First-principles data

Calculations on the reaction ZrH* + 3 F* → Zr vacancy + ZrHF3(g) at a top Zr atom (originally bonded to 6 F; already out on the surface, 6.4 Å from its lattice site) on m-ZrO₂(1̄11) fluorinated to 18.0 F per nm² (after surface restructuring, in a cell of 1.33 nm²) with RPBE//r2SCAN+rVV10 (remark: not checked against measurements; includes a rearrangement of the surface; the surface has many rebuilt forms, and lower ones may exist; the surface is metastable, as it has a lower form) yield a desorption energy of the etch product of -0.50 eV.
Calculations on H transport along the Σ9 (114)[11̄0] symmetric tilt GB in bcc W with DFT-PBEsol (remark: the same calculation in r2SCAN missed its lab check) yield a segregation energy from its most stable site in bulk W (negative if bound) of -1.12 eV.
Calculations on an O atom (in C7H12HfNO; bonded to H and Hf, and to Ta of the surface) of the adsorbed product of the step O-Hf(C5H5)(NMe2)2* + H2O → O-Hf(C5H5)(NMe2)(OH)* + HNMe2 (earlier: HfCp(NMe2)3 binds at O-H and loses NMe2 as HNMe2) on amorphous Ta₂O₅ surface at a coverage of 4.7 OH per nm² (surface concentration Γ = 0.79 nm⁻²) with r2SCAN on r2SCAN+rVV10 geometries (remark: one small patch, and a learned potential made the glass; the surface is metastable, as it has a lower form; the product may have lower forms) yield a Bader charge of O (ground state) of -1.33 e, a Bader charge of O (with the core hole, counting its charge) of -0.85 e and an adsorbate's gain of Bader electrons with the core hole (which overstates the charge transfer) of 0.24.
With hybrid DFT (HSE06), we obtain for F on O's site next to In on Sn's site in rutile SnO2 in P42/mnm (in its lowest form at each charge) (remark: not checked against measurements) a change in formation energy at a hydrostatic volume change of -1.5% (charge 0) of 90 meV, a change in formation energy at a hydrostatic volume change of +1.5% (charge 0) of -90 meV, a change in formation energy at -2% biaxial strain in the (001) plane (charge 0) of 125 meV, a change in formation energy at +2% biaxial strain in the (001) plane (charge 0) of -131 meV, a change in formation energy at -1% strain under uniaxial stress along [100] (charge 0) of 13 meV and a change in formation energy at +1% strain under uniaxial stress along [100] (charge 0) of -15 meV.
With DD-PBE0 on HSE06 geometries, we obtain for the Hf–Ti complex (Hf_Al–Ti_Al) in w-AlN (charge 0, spin 1, about C1 symmetry, nucleus: Ti with 4 N at 1.99 to 2.11 Å, part of the defect and with the most spin) (remark: transition-metal guests' couplings missed their lab check; the orbital term is left out, and may be large) an axial ⁴⁷Ti hyperfine coupling b (A∥ = a + 2b) of -7.54 MHz.
With DFT (r2SCAN), we obtain for the P–Be complex (P_N–Beᵢ) in wurtzite GaN in P6₃mc (charge +2, Cs symmetry, local vibrational mode: the 6th highest of 6, in a phonon gap) (remark: its lab check passed, but had no case like this) a harmonic wavenumber of 432 cm-1 and a harmonic wavenumber (¹⁵N in place of ¹⁴N at an N 1.70 Å from the defect's Be) of 426 cm-1.
With HSE06 ΔSCF on r2SCAN+rVV10 geometries, we obtain for a C atom (in C4H10AlO; bonded to H, O and 2 C) of the adsorbed product of the step Si-H* + AlMe2(OiPr) → Si-AlMe(OiPr)* + CH4 on Si₀.₅Ge₀.₅(100)(2×1) surface with one hydrogen atom bonded to each end of every dimer (surface concentration Γ = 0.82 nm⁻²) (remark: its lab check passed, but had no case like this; one random arrangement of the alloy; the product may have lower forms) a core-level C 1s binding energy (from the vacuum level of the adsorbate-free surface, calibrated to one measured line) of 290.88 eV.
With DFT (r2SCAN), we obtain for an O atom (bonded to 4 Zn; 3.78 Å from the defect) at interstitial H (charge +1; as a hydroxyl; nearest metals Zn at 2.2 Å, Zn at 2.4 Å, Zn at 2.5 Å, Zn at 2.6 Å and Zn at 3.0 Å) in amorphous indium-zinc oxide (1:5 In:Zn) (remark: such values missed their lab check; a learned potential made the glass; includes a lasting rearrangement of the glass) a quadrupole coupling C_Q of ¹⁷O of 0.88 MHz and a field-gradient asymmetry η of 0.73.